Calculated properties

compound	space group	system	method	remark	energy of substitution [eV]
scandium cobalt platinum silicide Sc<sub>2</sub>CoPt<sub>3</sub>Si<sub>4</sub>	#115	point defect As<sub>Si</sub> (site 3 of 3), 1 in every 16 substituted	optPBE-vdW	doubtful: it includes the strain energy of another functional's geometry	0.60
Hf<sub>2</sub>GeSiO<sub>8</sub>	#35	vanadium-for-Si substitution, 1 in every 4 substituted	r2SCAN+D3(BJ)-ATM	-	0.29
NaGeSbO<sub>5</sub>	#15	point defect N<sub>O</sub> (site 2 of 3), 1 in every 20 substituted	GGA-PBEsol	-	4.83
In<sub>5</sub>AlP<sub>2</sub>As<sub>4</sub>	#156	point defect Sb<sub>P</sub> (next to 3 Al and 1 In), 1 in every 8 substituted	r²SCAN	-	0.35